First-principles data

When B2 Ni1 Ti2 [P4/mbm] (using the Ti2RuB2 cell parameters) is calculated with DFT-PBEsol, the density of states within about 0.2 eV of the Fermi level is 0.880 states/eV per atom. We ran DFT-HSE06 on CdHf3N4 [Pm-3m] and found that its density of states within about 0.2 eV of the Fermi level is 0.128 states/eV per atom.